Computed values

Task: estimate the GGA-PBEsol result for the (11-20) facet of ZrTaC2 (R-3m) (9.6 Å slab).
Answer: mean distance to the nearest neighbour 2.169 Å, distance between the film's outermost nuclei 7.949 Å and shortest distance between two atoms 2.063 Å

Q: What does GGA-PBE give for the (11-20) facet of HfNbC2 (R-3m) (4.8 Å slab)?
A: The mean distance to the nearest neighbour is 2.198 Å, the distance between the film's outermost nuclei is 3.200 Å and the shortest distance between two atoms is 2.159 Å.

Q: What does GGA-PBE give for the (110) facet of beta-lithium aluminide (Fd-3m) (6.7 Å slab)?
A: The mean distance to the nearest neighbour is 2.719 Å, the distance between the film's outermost nuclei is 4.837 Å and the shortest distance between two atoms is 2.677 Å.

Q: What does GGA-PBEsol give for the (100) surface of CaBGeP (P4/nmm) (4.0 Å film)?
A: The mean distance to the nearest neighbour is 2.137 Å, the distance between the film's outermost nuclei is 2.338 Å and the shortest distance between two atoms is 1.832 Å.

Task: estimate the GGA-PBEsol result for the (101) facet of Hf2Ge (I4/mcm) (6.2 Å slab).
Answer: mean distance to the nearest neighbour 2.731 Å, distance between the film's outermost nuclei 4.524 Å and shortest distance between two atoms 2.687 Å

Q: What does GGA-PBEsol give for the (110) surface of La2Co3 (Cmce) (4.3 Å film)?
A: The mean distance to the nearest neighbour is 2.551 Å, the distance between the film's outermost nuclei is 3.236 Å and the shortest distance between two atoms is 2.354 Å.

Q: What does GGA-PBE give for the (110) facet of cadmium oxide (CdO) (F-43m) (5.5 Å slab)?
A: The mean distance to the nearest neighbour is 2.142 Å, the distance between the film's outermost nuclei is 3.645 Å and the shortest distance between two atoms is 2.105 Å.

Q: What does GGA-PBEsol give for the (010) facet of Li2LuBiS4 (C2/m) (9.6 Å slab)?
A: The mean distance to the nearest neighbour is 2.530 Å, the distance between the film's outermost nuclei is 8.024 Å and the shortest distance between two atoms is 2.401 Å.

Task: estimate the GGA-PBEsol result for the (100) facet of PtNiSi2 (Pmn21) (3.5 Å slab).
Answer: mean distance to the nearest neighbour 2.235 Å, distance between the film's outermost nuclei 1.768 Å and shortest distance between two atoms 2.189 Å

Q: What does GGA-PBEsol give for the (101) facet of Ni2TlSe2 (I4/mmm) (3.7 Å slab)?
A: The mean distance to the nearest neighbour is 2.433 Å, the distance between the film's outermost nuclei is 2.642 Å and the shortest distance between two atoms is 2.208 Å.

Task: estimate the GGA-PBEsol result for the (101) facet of Zr2Ir (I4/mcm) (8.5 Å slab).
Answer: mean distance to the nearest neighbour 2.648 Å, distance between the film's outermost nuclei 6.956 Å and shortest distance between two atoms 2.614 Å

Task: estimate the GGA-PBEsol result for the (11-20) surface of CoCuAl3 (P3m1) (8.1 Å film).
Answer: mean distance to the nearest neighbour 2.401 Å, distance between the film's outermost nuclei 6.232 Å and shortest distance between two atoms 2.323 Å

Task: estimate the LDA result for the (10-10) facet of AuAgSn2 (P-3m1) (11.2 Å slab).
Answer: mean distance to the nearest neighbour 2.744 Å, distance between the film's outermost nuclei 9.424 Å and shortest distance between two atoms 2.734 Å

Q: What does PBE+D3(BJ) give for a 2D slab of VSnSe4 (P2/m) (1 ML)?
A: The mean distance to the nearest neighbour is 2.548 Å, the height between the outermost atoms is 3.162 Å, the lattice constant a is 3.504 Å and the lattice constant b is 6.582 Å.

Task: estimate the GGA-PBE result for the (010) facet of AlGa3N4 (Cm) (6.4 Å slab).
Answer: mean distance to the nearest neighbour 1.872 Å, distance between the film's outermost nuclei 4.922 Å and shortest distance between two atoms 1.801 Å

Task: estimate the GGA-PBEsol result for a (110) thin film of HfZrZn (thickness ≈ 9 Å, Cd substituted for the outermost Zn).
Answer: mean distance to the nearest neighbour 2.818 Å, height between the outermost atoms 8.290 Å and distance from a replaced site to the nearest atom of the rest of the film 2.891 Å